## GdRu2 (space group Fd-3m)
DFT-PBEsol results
remark: not the ground state
average DOS within approximately ±0.2 eV of the Fermi level: 1.254 states/eV per atom
largest local spin magnetic moment μ_spin: 6.985 μ_B

## CoNiSn4 (space group P4/mmm)
HISS results
average DOS within approximately ±0.2 eV of the Fermi level: 0.227 states/eV per atom

## WCo2 (space group Fd-3m)
DFT (LDA) results
average DOS within approximately ±0.2 eV of the Fermi level: 1.614 states/eV per atom
largest local spin magnetic moment μ_spin: 0.000 μ_B

## ScPt5Si (space group P4/mmm)
r2SCAN+SOC results
average DOS within approximately ±0.2 eV of the Fermi level: 0.342 states/eV per atom

## Ru2N (space group P63/mmc)
DFT-r2SCAN results
average DOS within approximately ±0.2 eV of the Fermi level: 0.913 states/eV per atom

## TiSTe (space group P-3m1)
r2SCAN+rVV10+SOC results
average DOS within approximately ±0.2 eV of the Fermi level: 0.467 states/eV per atom

## RuRh4Co5 (space group P4/mmm)
LDA (VWN) results
average DOS within approximately ±0.2 eV of the Fermi level: 2.065 states/eV per atom
electron spin polarization in an energy window around EF: -42.59 %
largest local spin magnetic moment μ_spin: 1.984 μ_B

## Nb5Ru (space group P4/mmm)
r2SCAN+rVV10 results
average DOS within approximately ±0.2 eV of the Fermi level: 0.764 states/eV per atom